DFT results

- Si–N scission by HF2⁻(aq) at SiF2-NH in cyclo-SiF2NH(SiH2NH)2 (Si3N4 cluster model), 3 extra explicit H2O, [etchant] = 1 M, associative pathway: ωB97M-V/SMD//B3LYP-D4 (remark: this method missed its lab check; the change with temperature is unreliable; ωB97M-V's Si-N barriers are far below those from measured etch rates) effective activation Gibbs energy at 80 °C (maximum rise above the lowest preceding minimum, reactants included) 70.3 kJ mol⁻¹, log10 of the pseudo-first-order Eyring rate constant per bond in s⁻¹ at 80 °C and 1 mol/L etchant 2.5
- aqueous oxidation of the Si-H bond of Si-H on the dimer of a nine-atom cage cut from Si(100) and capped with H (a cluster model of silicon) by H2O2, 3 additional explicit water molecules, 1 M etchant, stepwise oxidation: ωB97M-V/SMD//B3LYP-D4 (remark: this method missed its lab check; the change with temperature is unreliable) effective activation Gibbs energy at 80 °C (maximum rise above the lowest preceding minimum, reactants included) 149.3 kJ mol⁻¹, log10 of the pseudo-first-order Eyring rate constant per bond in s⁻¹ at 80 °C and 1 mol/L etchant -9.2
- Ta–O bond scission in TaO(OH)2-OTaO(OH)2, a molecular model of Ta2O5, via acidic hydrolysis with H3O⁺ in water, no further explicit waters, etchant at 1 mol/L, hydrolysis: ωB97M-V/SMD//B3LYP-D4 (remark: this method missed its lab check; the change with temperature is unreliable; the metal has fewer neighbors than in many solids, so may react far more easily than its film; the metal may hold too few waters; with so few waters the separated reactants lie too high, so the etchant seems too reactive; ωB97M-V's barriers on metals are below measured ones; forms with a further bridge, which can be much lower, were left out) effective activation Gibbs energy at 80 °C (maximum rise above the lowest preceding minimum, reactants included) 60.1 kJ mol⁻¹, log10 of the pseudo-first-order Eyring rate constant per bond in s⁻¹ at 80 °C and 1 mol/L etchant 4.0, effective activation Gibbs energy at 160 °C (maximum rise above the lowest preceding minimum, reactants included) 61.3 kJ mol⁻¹, log10 of the pseudo-first-order Eyring rate constant per bond in s⁻¹ at 160 °C and 1 mol/L etchant 5.6
- aqueous cleavage of the Si-O bond of SiF2-O in the ring SiF2O(SiH2O)4 (a cluster model of SiO2) by acid hydrolysis with H3O⁺, 3 extra explicit H2O, [etchant] = 1 M, associative pathway: ωB97M-V/SMD//B3LYP-D4 (remark: this method missed its lab check; the change with temperature is unreliable; probably too high, as the hydronium must stay beside the bond) effective activation Gibbs energy at 80 °C (maximum rise above the lowest preceding minimum, reactants included) 89.8 kJ mol⁻¹, log10 of the pseudo-first-order Eyring rate constant per bond in s⁻¹ at 80 °C and 1 mol/L etchant -0.4, effective activation Gibbs energy at 160 °C (maximum rise above the lowest preceding minimum, reactants included) 107.1 kJ mol⁻¹, log10 of the pseudo-first-order Eyring rate constant per bond in s⁻¹ at 160 °C and 1 mol/L etchant 0.0
- wet chemical oxidation of the In-As bond in InAs (cluster model InCl2(H2O)-AsH2) by aqueous H2O2, 3 additional explicit water molecules, 1 M etchant, stepwise oxidation: ωB97M-V/SMD//B3LYP-D4 (remark: this method missed its lab check; the change with temperature is unreliable; B3LYP-D4 and ωB97M-V disagree, so the saddle may be misplaced; probably too high, as this functional overestimates saddles with a long O-O bond; the metal has fewer neighbors than in many solids, so may react far more easily than its film; the metal may hold too few waters; ωB97M-V's barriers on metals are below measured ones) effective activation Gibbs energy at 80 °C (maximum rise above the lowest preceding minimum, reactants included) 127.2 kJ mol⁻¹, log10 of the pseudo-first-order Eyring rate constant per bond in s⁻¹ at 80 °C and 1 mol/L etchant -5.9
- the aqueous cleavage of the Si-C bond of Si(OH)2F-CH3 (a cluster model of a low-k organosilicate) by acid hydrolysis with H3O⁺, 3 further explicit waters, etchant at 1 mol/L, associative path: ωB97M-V/SMD//B3LYP-D4 (remark: this method missed its lab check; the change with temperature is unreliable; probably too high, as the hydronium must stay beside the bond) effective activation Gibbs energy at 80 °C (maximum rise above the lowest preceding minimum, reactants included) 204.5 kJ mol⁻¹, log10 of the pseudo-first-order Eyring rate constant per bond in s⁻¹ at 80 °C and 1 mol/L etchant -17.4, effective activation Gibbs energy at 160 °C (maximum rise above the lowest preceding minimum, reactants included) 221.3 kJ mol⁻¹, log10 of the pseudo-first-order Eyring rate constant per bond in s⁻¹ at 160 °C and 1 mol/L etchant -13.7
- the aqueous cleavage of the Si-Ge bond of SiH2(GeH3)-GeH3 (a cluster model of SiGe) by HF with H3O⁺, 3 further explicit waters, etchant at 1 mol/L, its parts already together, direct path with no adduct: ωB97M-V/SMD//B3LYP-D4 (remark: this method missed its lab check; the change with temperature is unreliable; ωB97M-V's barriers for Ge and SiGe are far above those from measured etch rates) effective activation Gibbs energy at 80 °C (maximum rise above the lowest preceding minimum, reactants included) 135.1 kJ mol⁻¹, per-bond log10 TST rate (rate in s⁻¹) for 1 M preassociated etchant at T = 80 °C -7.1
- Si–H bond cleavage in SiH3-H by HF in aqueous solution, 3 extra explicit H2O, [etchant] = 1 M, associative pathway: ωB97M-V/SMD//B3LYP-D4 (remark: this method missed its lab check; the change with temperature is unreliable) effective activation Gibbs energy at 80 °C (maximum rise above the lowest preceding minimum, reactants included) 91.1 kJ mol⁻¹, log10 of the pseudo-first-order Eyring rate constant per bond in s⁻¹ at 80 °C and 1 mol/L etchant -0.6